Simulation summary

Formula, Space group, System, Theory, Result
Sr2C6P, P-3m1, -, r2SCAN+rVV10, mass density 3.41 g/cm³; formation energy with respect to competing phases -63 meV atom⁻¹; E_coh 6.42 eV atom⁻¹; DOS at the Fermi level 0.18 per eV per atom
ZnBe3Ni4, P4/mmm, -, r2SCAN, mass density 7.23 g/cm³; formation energy with respect to competing phases 1 meV atom⁻¹; E_coh 4.35 eV atom⁻¹; DOS at the Fermi level 0.27 per eV per atom
Zn3CuLi2, P-3m1, -, r2SCAN, mass density 5.80 g/cm³; formation energy with respect to competing phases 38 meV atom⁻¹; E_coh 2.06 eV atom⁻¹; DOS at the Fermi level 0.25 per eV per atom
BiMgNa, P6_3mc, -, r2SCAN, mass density 5.09 g/cm³; formation energy with respect to competing phases 39 meV atom⁻¹; E_coh 2.19 eV atom⁻¹
NaTaS3, Pnma, -, r2SCAN, mass density 4.97 g/cm³; formation energy with respect to competing phases 91 meV atom⁻¹; E_coh 4.72 eV atom⁻¹
KAsH2, P2_1, -, r2SCAN+rVV10, mass density 2.36 g/cm³; formation energy with respect to competing phases -1 meV atom⁻¹; E_coh 2.46 eV atom⁻¹
AuKS5, Ibam, -, r2SCAN+rVV10, mass density 3.87 g/cm³; formation energy with respect to competing phases 0 meV atom⁻¹; E_coh 3.28 eV atom⁻¹
SnMg6Si2, Immm, treated as non-magnetic, r2SCAN, mass density 2.61 g/cm³; E_coh 2.75 eV atom⁻¹